Simulation summary

r²SCAN predicts that a dilute Cr solute in YCu₆O₈ [Fm-3m, No. 225] (remark: it replaces Y; with a chemical potential of -8.09 eV for the replaced atom) has a heat of solution from its element of -3.93 eV.

r2SCAN+U+rVV10 gives the (10-10) facet of rubidium nickel tribromide [P6₃/mmc, No. 194] (RbBr termination above 2 Br) a calculated gap at face of 2.70 eV.

r²SCAN predicts that diffusion of interstitial nitrogen in monoclinic zirconia (triply positive) has a migration barrier (within the (1 0 0) plane) of 1.85 eV and a upper bound on the migration barrier (in all three dimensions) of 2.27 eV.

r²SCAN predicts that the (001) facet of Sr₂CoAuN [P4/mmm, No. 123] (a half-occupied layer of CoAu termination above Sr₂N) has a moment within spheres of topmost atoms (Co) of 1.80 μB.